Computed values

YPdAs [P-62m] | r2SCAN | cell volume per atom: 19.3 Å³/atom
Pd<sub>2</sub>Au<sub>3</sub>In<sub>2</sub> [C2/m] | r2SCAN | cell volume per atom: 17.6 Å³/atom
Sr<sub>2</sub>BiAs<sub>2</sub> [P4/mbm] | r²SCAN+rVV10 | cell volume per atom: 28.4 Å³/atom
Zr<sub>5</sub>Pt [Cmmm] | r2SCAN | cell volume per atom: 21.3 Å³/atom